## gaseous BH(NMe2), name: (dimethylamido)hydridoboron
ωB97X-D3(BJ) results
r(B-H) (center to ligand): 1.199 angstrom
interatomic distance d(B-N): 1.377 angstrom
bond angle ∠(H–B–N): 125 deg

## gaseous BH2(SiMe3), name: (trimethylsilyl)borane
ωB97X-D3(BJ) results
r(B-H) (center to ligand): 1.203 angstrom
interatomic distance d(B-Si): 2.017 angstrom
θ(H–B–H): 116 deg
bond angle ∠(H–B–Si): 122 deg

## gaseous BH2Br⁺, doublet, cation of: bromoborane
ωB97X-D3(BJ) results
r(B-H) (center to ligand): 1.197 angstrom
interatomic distance d(B-Br): 1.881 angstrom
bond angle ∠(Br–B–H): 116 deg
θ(H–B–H): 129 deg

## gaseous BH(NMe2)⁺, singlet, cation of: (dimethylamido)hydridoboron
ωB97X-D3(BJ) results
r(B-H) (center to ligand): 1.173 angstrom
interatomic distance d(B-N): 1.307 angstrom
bond angle ∠(H–B–N): 180 deg

## gaseous BH2Br, name: bromoborane
ωB97X-D3(BJ) results
r(B-H) (center to ligand): 1.188 angstrom
interatomic distance d(B-Br): 1.895 angstrom
bond angle ∠(Br–B–H): 118 deg
θ(H–B–H): 124 deg

## saddle point for the gas-phase WOF₄ + BH₃ → WH(BH₂O)F₄ addition, singlet path, step 2 of 2
ωB97X-D3(BJ) results
interatomic distance R(B-H) for the bond cleaved during the reaction: 2.39 angstrom
B–H Mayer BO (bond cleaved in the reaction): 0.03
W-H bond distance (bond that forms during the reaction): 1.74 angstrom
Mayer bond order of the W–H bond formed in the reaction: 0.91
B-O bond distance (bond that forms during the reaction): 1.39 angstrom
Mayer bond order of the B–O bond formed in the reaction: 1.00

## gaseous BH
PBE0-D3(BJ) results
B-H bond length (central atom to ligand): 1.234 angstrom
partial charge on the central B from IAO population analysis: -0.01 e
q(B) of the central atom from Bader analysis: 0.68 e

## gaseous BH2(NHtBu), name: (tert-butylamino)borane
ωB97X-D3(BJ) results
r(B-H) (center to ligand): 1.198 angstrom
interatomic distance d(B-N): 1.388 angstrom
θ(H–B–H): 121 deg
minimum bond angle θ(H–B–N): 117 deg
largest ∠H–B–N: 122 deg